r2SCAN run on ScLaGe2O7 (C2, no. 5) finished: average frequency weighted by the La partial VDOS = 134 cm^-1, average frequency weighted by the Sc partial VDOS = 281 cm^-1, average frequency weighted by the Ge partial VDOS = 299 cm^-1, average frequency weighted by the O partial VDOS = 446 cm^-1
r²SCAN+U run on FeRb2F5 (Pnma, no. 62) finished: rms atomic displacement of rubidium per Cartesian direction at 298 K = 0.130 Å, rms atomic displacement of iron per Cartesian direction at 298 K = 0.094 Å, rms atomic displacement of fluorine per Cartesian direction at 298 K = 0.136 Å
r²SCAN+rVV10 and r²SCAN run on BaI2 (P-62m) finished: maximum TSM electromechanical coupling k² = 17.3 %, thin-film piezo coefficient e31f (max.) = 0.66 C/m2, maximum thin-film energy harvesting figure of merit = 4.6 GPa
r2SCAN run on Ga2BiOF7 (Imm2, no. 44) finished: largest linear electro-optic coefficient = 4.78 pm/V, max. electro-optic FOM (n³r) = 20.4 pm/V, largest electro-optic n³r normalised to the permittivity along the field = 2.84 pm/V
r²SCAN and r²SCAN+rVV10 run on AgCuAl2Te4 (I-4) (remark: signs depend on the cell's orientation) finished: linear electrooptic coefficient r41 (electronic only) = 2.58 pm/V, linear electrooptic coefficient r63 (electronic only) = 2.55 pm/V, linear electrooptic coefficient r51 (electronic only) = -0.51 pm/V, linear electrooptic coefficient r13 (electronic only) = -0.51 pm/V
HSE06 with spin–orbit coupling run on Sn2AgAs3 (Cc, no. 9), p-type transport finished: highest power factor normalised by the relaxation time at 300 K = 5.4 ×10¹⁰ W/(m K² s), highest power factor normalised by the relaxation time at 600 K = 15 ×10¹⁰ W/(m K² s), highest power factor normalised by the relaxation time at 900 K = 27 ×10¹⁰ W/(m K² s)
r2SCAN run on Ti3AlC4 (Pm-3m) finished: critical temperature for superconductivity with Coulomb parameter μ* = 0.10 = 2.3 K, critical temperature for superconductivity with Coulomb parameter μ* = 0.16 = 0.38 K
HSE06 run on sternbergite (Fe2AgS3) finished: high-frequency dielectric constant = 7.83, refractive index = 2.80, birefringence Δn = 0.519, electronic zero-frequency reflectivity R(0) = 0.224, electronic polarizability α_e = 20.5 Å³ per formula unit